According to DFT (r2SCAN), Ac2Pd2O5 [Ima2] has a density of 9.11 g/cm³ and a cohesive energy of 5.40 eV/atom.
At the DFT (r2SCAN) level, Sc2GaB2 (scandium gallium boride) [Pmmm, no. 47] shows a density of 4.50 g/cm³, an energy above competing phases of 30 meV/atom and a states at Fermi level of 0.31 per eV per atom.
At the r2SCAN+rVV10 level, Si2CO2 [C2, no. 5] shows a density of 2.91 g/cm³, an energy above competing phases of 83 meV/atom and a cohesive energy of 6.49 eV/atom.
At the r2SCAN+rVV10 level, Mo3Te5 (molybdenum telluride) [Cm, no. 8] shows a density of 7.46 g/cm³, an energy above competing phases of 43 meV/atom, a cohesive energy of 4.07 eV/atom and a states at Fermi level of 0.26 per eV per atom.
At the r2SCAN+U level, Ni2Al2O5 (nickel aluminum oxide) [P21/m, no. 11] shows a density of 4.99 g/cm³ and an energy above competing phases of 33 meV/atom.
According to DFT (r2SCAN), Ta2Fe3Co [R-3m] has a density of 12.39 g/cm³, an energy above competing phases of 55 meV/atom, a cohesive energy of 5.85 eV/atom and a states at Fermi level of 0.66 per eV per atom.
At the r2SCAN+rVV10 level, Al2RhSe5 (aluminum rhodium selenide) [Pmn21, no. 31] shows a density of 4.92 g/cm³, an energy above competing phases of 39 meV/atom, a cohesive energy of 4.13 eV/atom and a states at Fermi level of 0.23 per eV per atom.
According to DFT (r2SCAN), the V-Fe-Zn compound V3Fe5Zn2 [Pmma, no. 51] has a density of 7.33 g/cm³, an energy above competing phases of 31 meV/atom, a cohesive energy of 4.12 eV/atom and a states at Fermi level of 0.47 per eV per atom.
According to DFT (r2SCAN), ThCuAsSe [P-3m1, no. 164] has a density of 7.41 g/cm³, an energy above competing phases of 58 meV/atom and a cohesive energy of 4.99 eV/atom.
At the DFT (r2SCAN) level, Co21Ga2B6 (cobalt gallium boride) [Fm-3m, no. 225] shows a density of 8.53 g/cm³, an energy above competing phases of 33 meV/atom, a cohesive energy of 5.01 eV/atom and a states at Fermi level of 0.89 per eV per atom.
At the DFT (r2SCAN) level, ZrNb2N4 [Pbcn] (no spin) shows a density of 6.45 g/cm³, a cohesive energy of 6.68 eV/atom and a states at Fermi level of 0.582 per eV per atom.
At the DFT (r2SCAN) level, orthorhombic manganese phosphide shows a density of 5.78 g/cm³, an energy above competing phases of -47 meV/atom, a cohesive energy of 3.87 eV/atom and a states at Fermi level of 0.47 per eV per atom. Experiment gives MnP (Pnma) a density of 5.776 g/cm³ (X-ray).
According to DFT (r2SCAN), gallium monoxide (GaO) [Pnnm, no. 58] has a density of 4.81 g/cm³ and a cohesive energy of 4.57 eV/atom.
At the r2SCAN+rVV10 level, In2VAsSe6 [P21/m, no. 11] shows a density of 5.55 g/cm³, an energy above competing phases of 23 meV/atom, a cohesive energy of 3.55 eV/atom and a states at Fermi level of 0.08 per eV per atom.
At the DFT (r2SCAN) level, the Sc-Cu compound Sc3Cu5 [P21, no. 4] (ISPIN = 1) shows a density of 6.03 g/cm³, a cohesive energy of 4.16 eV/atom and a states at Fermi level of 0.612 per eV per atom.
According to r2SCAN+U, La3TiO6 (lanthanum titanium oxide) [P-1, no. 2] has a density of 6.43 g/cm³ and an energy above competing phases of 58 meV/atom.
According to DFT (r2SCAN), LiCo2Ge (lithium cobalt germanide) [Fm-3m, no. 225] has a density of 7.61 g/cm³, an energy above competing phases of 95 meV/atom, a cohesive energy of 3.80 eV/atom and a states at Fermi level of 0.33 per eV per atom.
According to DFT (r2SCAN), MgCuZn3 [P-3m1] has a density of 6.41 g/cm³, an energy above competing phases of 37 meV/atom, a cohesive energy of 2.13 eV/atom and a states at Fermi level of 0.22 per eV per atom.
At the DFT (r2SCAN) level, Ga5Ge2 [Cmmm] shows a density of 5.98 g/cm³, an energy above competing phases of 176 meV/atom, a cohesive energy of 2.96 eV/atom and a states at Fermi level of 0.36 per eV per atom.
According to DFT (r2SCAN), Be3WMo2N6 [P3m1] has a density of 7.64 g/cm³, an energy above competing phases of 2 meV/atom and a cohesive energy of 5.86 eV/atom.
At the DFT (r2SCAN) level, InTi2S4 (indium titanium sulfide) [Fd-3m, no. 227] shows a density of 3.90 g/cm³, an energy above competing phases of 71 meV/atom, a cohesive energy of 4.67 eV/atom and a states at Fermi level of 0.09 per eV per atom.
According to r2SCAN+rVV10, LaNbF7 (lanthanum niobium fluoride) [P21, no. 4] has a density of 4.09 g/cm³, an energy above competing phases of 47 meV/atom and a cohesive energy of 5.71 eV/atom.
According to DFT (r2SCAN), SrZnSb3 (strontium zinc antimonide) [P21/m, no. 11] has a density of 5.98 g/cm³, an energy above competing phases of 8 meV/atom, a cohesive energy of 2.72 eV/atom and a states at Fermi level of 0.07 per eV per atom.
At the DFT (r2SCAN) level, Y2Re2O7 [Fd-3m] shows a density of 8.17 g/cm³, an energy above competing phases of 60 meV/atom and a cohesive energy of 6.56 eV/atom.